Calculated properties

With RPBE on rescaled r2SCAN geometries, we obtain for N migration by the interstitial mechanism in Ti [P63/mmc] (remark: the same calculation in r2SCAN missed its lab check on diffusivities) a migration energy Em along [001] excluding zero-point energy of 2.28 eV and an Em along [001] (incl. r2SCAN ZPE) of 2.25 eV.
With DFT (r2SCAN), we obtain for H migration by the interstitial mechanism in MoP [P-6m2] (remark: not checked against measurements) a migration energy Em along [001] excluding zero-point energy of 1.44 eV and an energy barrier to diffusion along [001] with zero-point correction of 1.35 eV.
Calculations on diffusion of interstitial hydrogen in hexagonal Os [P6_3/mmc] with RPBE on rescaled r2SCAN geometries (remark: the same calculation in r2SCAN missed its lab check on activation energies) yield a migration energy Em along [001] excluding zero-point energy of 0.41 eV and an Em along [001] (incl. r2SCAN ZPE) of 0.48 eV.
Calculations on diffusion of interstitial nitrogen in hexagonal Pd2Si [P-62m] with RPBE on rescaled r2SCAN geometries (remark: not checked against measurements) yield a migration energy Em along [001] excluding zero-point energy of 1.05 eV and an Em along [001] (incl. r2SCAN ZPE) of 1.07 eV.
With DFT (r2SCAN), we obtain for diffusion of interstitial carbon in hexagonal Ru [P6_3/mmc] (remark: this method missed its lab check on diffusivities) a migration energy Em along [001] excluding zero-point energy of 1.46 eV and an energy barrier to diffusion along [001] with zero-point correction of 1.45 eV.
Calculations on diffusion of interstitial fluorine in tetragonal NTi2 [P4_2/mnm] with RPBE on rescaled r2SCAN geometries (remark: not checked against measurements) yield a migration energy Em along [001] excluding zero-point energy of 0.11 eV and an Em along [001] (incl. r2SCAN ZPE) of 0.11 eV.
Calculations on diffusion of interstitial hydrogen in tetragonal IrO2 [P4_2/mnm] with PBEsol on rescaled r2SCAN geometries (remark: not checked against measurements) yield a migration energy Em along [001] excluding zero-point energy of 0.80 eV and an Em along [001] (incl. r2SCAN ZPE) of 0.65 eV.
With DFT (r2SCAN), we obtain for diffusion of interstitial oxygen in orthorhombic Si2Ti [Cmcm] (remark: not checked against measurements; reaching this path from the most stable site may cost more) a migration energy Em along [001] excluding zero-point energy of 0.69 eV and an energy barrier to diffusion along [001] with zero-point correction of 0.66 eV.